| formula | symmetry | functional | result |
|---|---|---|---|
| TaTe$_{3}$ (tantalum telluride) | No. 63 | Ziman's formula (on r2SCAN's electron-phonon coupling, with PBEsol's spin-orbit correction) | phonon-limited TCR at 300 K (r2SCAN, including any SOC correction) 0.347 % per K |
| Cu$_{2}$GeTeS$_{2}$ | No. 44 | r2SCAN | aa component of the lattice thermal conductivity tensor at 300 K (BTE with r2SCAN force constants) 7.09 W/(m·K); κ$_{L}$ along b at 300 K (r2SCAN, phonon BTE) 5.25 W/(m·K); c-axis phonon thermal conductivity κ$_{ph}$ at T = 300 K (Boltzmann transport equation, r²SCAN meta-GGA) 5.08 W/(m·K); r2SCAN BTE mean free path Λ$_{50}$ at 50% thermal conductivity accumulation at 300 K 122.6 nm; isotope-pure κ$_{ph}$ at T = 300 K, averaged over directions (BTE, r2SCAN) 5.87 W/(m·K); relative weight of four-phonon processes in the scattering of heat-conducting phonons at 300 K (r2SCAN Boltzmann transport) 15.5 % |